RbYGeSe3 in P21/m, neutral Y vacancy, Y-rich / r2SCAN+rVV10 (remark: ends as Ge on Y's site beside a vacancy of Ge) / formation energy 7.04 eV
Heusler Rh2MnGe in Fm-3m, neutral Ge vacancy, Ge-rich / r²SCAN (remark: ends as Mn on Ge's site beside a vacancy of Mn) / formation energy 0.97 eV
scandium titanium nitride (Sc$_5$TiN$_6$) in C2/m, neutral titanium-site vacancy, under titanium-rich conditions / r²SCAN (remark: ends as Sc on Ti's site beside a vacancy of Sc) / formation energy 5.14 eV
benitoite-type BaSi$_4$O$_9$, neutral silicon-site vacancy, 6k position, fractional coordinates 0.45, 0.03, 0.25, Si-rich chemical potentials / r²SCAN / formation energy 12.21 eV
GaSiO$_3$ in P$\bar{3}$1m, neutral silicon-site vacancy, under silicon-rich conditions / r²SCAN (remark: ends as Ga on Si's site beside a vacancy of Ga) / formation energy 11.39 eV
tricopper silicide (Cu$_3$Si) in Pmmn, neutral silicon-site vacancy, under silicon-rich conditions / r²SCAN (remark: ends as Cu on Si's site, 4.5 Å from a vacancy of Cu) / formation energy 0.88 eV
Ti4Ga5Al in P4/m, neutral Al vacancy, Al-rich / r²SCAN (remark: ends as Ga on Al's site, 4.8 Å from a vacancy of Ga) / formation energy 1.27 eV
silver zinc fluoride (AgZnF$_3$) in R$\bar{3}$, neutral zinc-site vacancy, under zinc-rich conditions / r²SCAN (remark: ends as Ag on Zn's site beside a vacancy of Ag) / formation energy 5.26 eV
GdMg2 in Fd-3m, neutral Gd vacancy, Gd-rich / r²SCAN (remark: ends as Mg on Gd's site beside a vacancy of Mg) / formation energy 1.74 eV
ZnSb2O4 in P42/mbc, neutral Zn vacancy, Zn-rich / r²SCAN (remark: ends as Sb on Zn's site beside a vacancy of Sb) / formation energy 3.22 eV
strontium yttrium ruthenate (Sr$_2$YRuO$_6$) in P2$_1$/c, neutral ruthenium-site vacancy, under ruthenium-rich conditions / r²SCAN (remark: ends as Y on Ru's site beside a vacancy of Y) / formation energy 9.16 eV
Cu2BeGeS4 in I-42m, neutral Be vacancy, Be-rich / r²SCAN (remark: ends as Cu on Be's site beside a vacancy of Cu) / formation energy 1.93 eV